With DFT (r2SCAN), we obtain for an O atom (bonded to 1 In, 1 Ga and 2 Zn; 2.58 Å from the defect) at an O vacancy (charge +2; the missing O was bonded to 2 Ga and 1 Zn; nearest metals Zn at 1.7 Å, Ga at 2.6 Å, Ga at 2.8 Å, Ga at 3.6 Å and Ga at 3.7 Å) in InGaZnO4 (amorphous, low density, 5.24 g/cm³) (remark: such values missed their lab check; a learned potential made the glass; includes a lasting rearrangement of the glass) a C_Q (e²qQ/h) of ¹⁷O of 2.70 MHz and an EFG asymmetry parameter η of 0.62.